Simulation summary

## FeCr4VS8 (space group P2/m)
HSE06 results
max. atomic moment: 3.50 μB
μ0M: 0.00 T
ferromagnetic stabilization energy relative to the lowest competing magnetic order: -49 meV per magnetic atom

## Th3P4-type titanium(IV) nitride (space group I-43d)
r2SCAN results
density: 5.18 g/cm^3
E_coh per atom: 6.22 eV atom⁻¹

## BaSO4 (space group F-43m)
DD-r²SCANH with spin-orbit coupling results
calculated Eg: 8.28 eV

## hexagonal CeRu3Si2 (space group P6/mmm)
PBE results
density: 8.43 g/cm^3
E_hull (compound itself excluded from the hull): 64 meV per atom
E_coh per atom: 6.28 eV atom⁻¹
total density of states (TDOS) at EF: 0.92 per eV per atom

## tetragonal bismuth zinc titanate (space group P4mm)
HSE06+D3 results
calculated minimum direct band gap: 4.11 eV
density: 7.88 g/cm^3
E_hull (compound itself excluded from the hull): 79 meV per atom

## rhombohedral Sb2TeSe2 (space group R-3m)
r²SCAN+D4 results
density: 6.02 g/cm^3
E_hull (compound itself excluded from the hull): 48 meV per atom

## cubic CrAsS (space group P213)
r2SCAN results
mean atomic volume: 17.6 Å^3/atom

## monoclinic Mg3Fe2O5 (space group Cm)
r²SCAN+U results
mean atomic volume: 10.0 Å^3/atom

## rhombohedral Na9Au2Sb4 (space group R-3m)
r2SCAN results
density: 4.13 g/cm^3
E_hull (compound itself excluded from the hull): 34 meV per atom
E_coh per atom: 2.30 eV atom⁻¹
total density of states (TDOS) at EF: 0.36 per eV per atom

## hexagonal cesium tetrafluoroborate (space group P63mc)
an optimally tuned hybrid (PBE-based) results
tuned short-range Hartree–Fock exchange fraction: 48.7 %
spread of the WF selected for tuning: 1.49 Å²

## LaMgCo4 (space group F-43m), double counting: fixed, kelvin: 600
PBEsol+DMFT at 600 K with a fixed double counting results
percentage of magnetic-ion-derived states at the poorer edge of the DMFT gap Eg, reported as 0 if Eg is zero or set by a wide band: 0.0 %

## rhombohedral Li3LaCrN3 (space group R-3)
PET-OMat, harmonic, on a structure that the potential relaxed and DFT didn't results
lowest zone-center optical phonon frequency (MLIP, imaginary shown as negative): 80 cm-1
highest Γ-point phonon frequency without LO-TO splitting (machine-learning potential): 738 cm-1
lowest phonon frequency at cell-doubling wavevectors from a machine-learning potential (negative if imaginary): 64 cm-1
wavenumber of the largest imaginary mode from a machine-learned force field (written as negative, 0 if absent): 0 cm-1
MLIP maximum phonon frequency: 738 cm-1
average phonon frequency from a machine-learning interatomic potential: 366 cm-1

## Sc2ZrO2S2 (space group P63/mmc)
r2SCAN results
density: 4.44 g/cm^3
E_hull (compound itself excluded from the hull): -1 meV per atom
total density of states (TDOS) at EF: 0.03 per eV per atom

## hexagonal YZnTl (space group P63mc)
PBE results
magnetization M: 0.00 Bohr magnetons per atom

## Cs2BaPa2O7 (space group I4/mmm)
an optimally tuned hybrid (PBE-based, with a spin-orbit correction) results
calculated Eg,dir − Eg,fund (OT hybrid functional): 0.00 eV

## SrIr2P2 (space group P3221)
PBE results
magnetization M: 0.00 Bohr magnetons per atom

## cubic sodium tetrachlorozincate (space group Fd-3m)
TASK results
calculated direct–fundamental bandgap difference (TASK): 0.00 eV

## tetragonal LaPtAl4Si2 (space group P4/mmm)
PBE results
mean atomic volume: 18.6 Å^3/atom

## monoclinic BaSrHg2O4 (space group C2/m)
HSE06 results
calculated minimum direct band gap: 4.03 eV

## tetragonal BaCuF4 (space group I4/mcm)
r²SCAN+rVV10 results
max. atomic moment: 0.76 μB
μ0M: 0.00 T
ferromagnetic stabilization energy relative to the lowest competing magnetic order: -1 meV per magnetic atom

## Pt2IrTe4 (space group R-3m)
r²SCAN+rVV10 results
magnetization M: 0.00 Bohr magnetons per atom

## BaAuRuO5 (space group Imma)
r2SCAN results
maximal altermagnetic spin-splitting energy: 0.34 eV
mean altermagnetic band splitting: 0.066 eV
stabilization energy of the best altermagnetic state over the best non-altermagnetic state: -16.9 meV per magnetic atom

## Tb2AuGe6 (space group Cm)
r2SCAN results
remark: 4f moments left out
magnetization M: 0.00 Bohr magnetons per atom

## rhombohedral Li2MnNi4In3 (space group R3m)
r2SCAN results
enthalpy of formation: -0.21 eV atom⁻¹

## orthorhombic TiMnP (space group Pnma)
PBE results
calculated Eg: 0.00 eV

## cubic Rb2LiAlF6 (space group Fm-3m)
r2SCAN results
average sound velocity vm: 2.14 km s⁻¹
highest acoustic velocity v_max over all propagation directions: 5.23 km s⁻¹
lowest elastic wave velocity along any direction: 0.97 km s⁻¹
acoustic impedance Z (polycrystal): 17.5 MRayl
κ_min (Cahill, 300 K): 0.79 W/m·K

## PtAl (space group P63/mmc)
PBE results
density: 10.85 g/cm^3
E_hull (compound itself excluded from the hull): 137 meV per atom
E_coh per atom: 5.38 eV atom⁻¹
total density of states (TDOS) at EF: 0.24 per eV per atom
measured: PtAl (P213): density 12.8 g/cm³ (X-ray)

## trigonal TeSe2 (space group P-3m1)
rev-vdW-DF2 results
magnetization M: 0.00 Bohr magnetons per atom

## orthorhombic ferric chloride (space group Imm2)
HSE06+D3 results
calculated minimum direct band gap: 3.38 eV
density: 2.54 g/cm^3
measured: FeCl3 (R-3): density 2.9 g/cm³ (given as specific gravity)

## orthorhombic HfIrAl (space group Pnma)
r2SCAN results
enthalpy of formation: -1.02 eV atom⁻¹

## Eu3O3Br2 (space group R-3m)
PBE results
enthalpy of formation: -2.67 eV atom⁻¹

## tetragonal platinum(II) iodide (space group I41/a)
HSE06+D3 results
calculated Eg: 1.98 eV